Calculated properties

| crystal | symmetry | case | theory | remark | ΔE_sub [eV] |
|---|---|---|---|---|---|
| MgPd6Au | P4/mmm | Fe_Pd defect (next to 4 Au and 8 Pd), 1 of 24 replaced | GGA-PBEsol | - | 0.15 |
| ZnTe | - | Se_Te defect, 1 of 16 replaced | AM05 | doubtful: it includes the strain energy of another functional's geometry | -0.51 |
| Ti3Ta2Si3 | Ama2 | Sb_Si defect (site 3 of 3), 1 of 12 replaced | r2SCAN meta-GGA | - | 1.53 |
| GaAlAsSb | P3m1 | Ti substituting for Al, 1 in 9 | PW91 | doubtful: it includes the strain energy of another functional's geometry | 0.94 |
| Y6ScInN8 | C2/m | Ba substituting for Y (site 2 of 3), 1 in 12 | GGA-PBE | - | 5.47 |
| In5AlP4As2 | Cm | Pb_In defect (site 5 of 5), 1 of 15 replaced | PBE+D3(BJ) | doubtful: it includes the strain energy of another functional's geometry | 1.28 |
| TaIrCo2 | P4/mmm | Pd_Ir defect, 1 of 8 replaced | PET-MAD-S 1.6 (machine-learned potential) | - | 0.61 |
| NaPt2Se3 | P6_3mc | Br_Se defect (site 2 of 2), 1 of 12 replaced | PET-OMat-S (machine-learned potential) | - | 0.56 |